With r2SCAN+rVV10, we obtain for Im-3m Li(100) on I41md NbAs(103), fit 4 an ideal work of separation of 1.87 J m-2, a shortest interatomic distance across the interface of 2.43 angstrom and a ΔΦ (Li relative to NbAs) of -1.85 eV.
With r2SCAN+rVV10, we obtain for rhombohedral InBO3 (10-14) grown on tetragonal TeO2 (100) an ideal work of separation of 0.742 J m-2, a shortest interatomic distance across the interface of 2.18 angstrom and an interface dipole (ID) of 1.17 eV.